Computed values

GdCuO₂ in R3̄m, (112̄0) surface plane, film thickness 7.2 Å / GGA-PBEsol / EA 2.19 eV
Cs₂MgCl₄ in I4/mmm, (100) surface plane, film thickness 10.1 Å / r²SCAN / EA 0.95 eV
ordered Sn₀.₅Ge₀.₅Te, atomically thin sheet / HSE (remark: doubtful) / EA 3.10 eV
ordered SrS₀.₂Se₀.₈ in I4/mmm, (100) surface plane, film thickness 6.5 Å / rMS-RPBEl / EA 1.96 eV
InSb2S4F, As substituting for Sb (5-fold site) in a sheet, 1 in 8 / GGA-PBEsol (remark: doubtful) / EA 4.17 eV
HfO₂ in P4₂/nmc, (100) surface plane, film thickness 8.9 Å / r²SCAN / EA 1.56 eV; vs observed: HfO2 (phase not stated): electron affinity = 2.5 eV
CuIn₂AsS₂ in I4̄m2, (100) surface plane, film thickness 8.1 Å / HSE12 / EA 4.46 eV
Ga₃Al₂N₂Sb₃ in Cm, (010) surface plane, film thickness 7.7 Å / LDA / EA 4.03 eV